Computed values

Ni3CuAl4 (Pmmm), Ge substituting for Al (next to 8 Ni), 1 in 16 by DFT (LDA) → average DOS within approximately ±0.4 eV of the Fermi level 0.325 states/eV per atom
SnGe5N8 (I-4), neutral Sn-on-Ge antisite (site 2 of 2), 28-atom cell by DFT-HSE06 → computed max. energy gap near E_F 2.798 eV, computed gap between the highest occupied and lowest unoccupied levels 2.798 eV
tetragonal RhY4 (I-42d, no. 122), point defect Pd_Rh, 1 out of 6 by DFT-HSE06 (remark: doubtful: the cells may be in different spin or electronic states, so their differences needn't come from the stated change) → degree of spin polarisation around E_F 3.86 %, total spin magnetic moment of the cell 2.455 Bohr magnetons
monoclinic Li2BrI (Cm, no. 8), (010)-oriented surface, 6.5 Å thin film by DFT-PBEsol → EA 1.98 eV
triclinic Al3Ga3PAs5 (P1, no. 1), point defect Ga_Al[0] (site 2 of 3), calculated in a cell of 24 atoms by HSE12s → computed max. energy gap near E_F 2.024 eV, computed gap between the highest occupied and lowest unoccupied levels 2.024 eV
Heusler AlCo2Zr, (110)-oriented surface, 6.4 Å thin film by DFT-PBEsol → average nearest-neighbor distance 2.499 Å, slab thickness between the outermost nuclei 4.380 Å, shortest interatomic distance 2.418 Å
tetragonal HfZr2SiO8 (I-4, no. 82) by N12 → directionally averaged hole effective mass (harmonic mean) 2.261 m0, maximum phonon frequency at Γ (simulation cell) 846.5 cm^-1, enthalpy of mixing ΔH_mix from the I41/a end members ZrHfO4 and ZrSiO4 -3.880 meV per atom
orthorhombic TaCs2Br2Cl2I2 (Fmmm, no. 69) by r2SCAN-L (remark: doubtful: a missing or small moment may come from starting with too little spin, or none) → average DOS within approximately ±0.4 eV of the Fermi level 0.749 states/eV per atom
MgLaAgIn (F-43m), (110) surface, 5.1 Å film by DFT-HSE06 → average DOS within approximately ±0.2 eV of the Fermi level 0.863 states/eV per atom
tetragonal CuHfSc2 (P4/mmm, no. 123), (110)-oriented surface, 8.9 Å thin film by HSEsol+SOC → average DOS within approximately ±0.2 eV of the Fermi level 0.800 states/eV per atom
tetragonal Ag4YLa5 (P4/mmm, no. 123), (110)-oriented surface, 5.3 Å thin film by DFT-PBEsol → electron work function 2.84 eV
triclinic NiLiSO4F (P-1, no. 2), point defect V_O[0] (site 1 of 4), calculated in a cell of 32 atoms by r2SCAN-L → total spin magnetic moment of the cell 0.000 Bohr magnetons, largest local magnetic moment (spin contribution) 1.681 Bohr magnetons
NbNiB2 (Pnma), (001) surface, 8.1 Å film by DFT-PBEsol → average DOS within approximately ±0.2 eV of the Fermi level 0.599 states/eV per atom
cubic Bi3Ga4Sb (P-43m, no. 215) by DFT-HSE06 → average DOS within approximately ±0.4 eV of the Fermi level 0.040 states/eV per atom
1T-TiTe2 (P-3m1), Sc substituting for Ti, 1 in 9 by r2SCAN+SOC → average DOS within approximately ±0.4 eV of the Fermi level 0.388 states/eV per atom
tetragonal BiCa8Sb5 (I-4, no. 82), point defect Bi_Ca[0] (site 2 of 2), 28-atom cell, chemical potentials of the pure elements by DFT (LDA) (remark: doubtful: it includes the strain energy of another functional's geometry) → E_form 1.80 eV
orthorhombic Zn3S2Te (Imm2, no. 44), point defect V_Te[0], 30-atom cell, chemical potentials of the pure elements by DFT (LDA) (remark: doubtful: it includes the strain energy of another functional's geometry) → E_form 3.02 eV
orthorhombic BiCaO2I (Cmcm, no. 63), (110)-oriented surface, 5.2 Å thin film by r2SCAN+rVV10 → EA 1.77 eV
tetragonal ZnPd6Zr (P4/mmm, no. 123), point defect V_Pd[0] (site 2 of 2), 32-atom cell, chemical potentials of the pure elements by optB88-vdW (remark: doubtful: it includes the strain energy of another functional's geometry) → E_form 1.50 eV
Pt2VSSe5, freestanding sheet by DFT-r2SCAN (remark: doubtful) → E_vac − E_VBM 5.65 eV
orthorhombic Ga2Zr5Sb (Fmmm, no. 69), point defect Ga_Zr[0] (11-fold site), calculated in a cell of 32 atoms by DFT-r2SCAN → average DOS within approximately ±0.4 eV of the Fermi level 0.946 states/eV per atom
hexagonal Al5NiLa3 (P-62m, no. 189) by DFT-PBEsol → c33 104.2 GPa, c44 63.92 GPa, ν_H 0.267
monoclinic Ba2P7Br (P21/m, no. 11), point defect Ge_P (site 5 of 5), 1 out of 28 by DFT-HSE06 → a 6.415 Å, b-axis lattice constant 6.856 Å, unit-cell edge length c 12.03 Å, mean dopant–neighbour distance over the 2 closest atoms 2.345 Å, relative change in volume per atom 0.398 %
orthorhombic NiFeY2Ge4 (Amm2, no. 38), (010)-oriented surface, 6.1 Å thin film by DFT-r2SCAN → average DOS within approximately ±0.2 eV of the Fermi level 0.609 states/eV per atom, degree of spin polarisation around E_F -0.84 %, largest local magnetic moment (spin contribution) 2.835 Bohr magnetons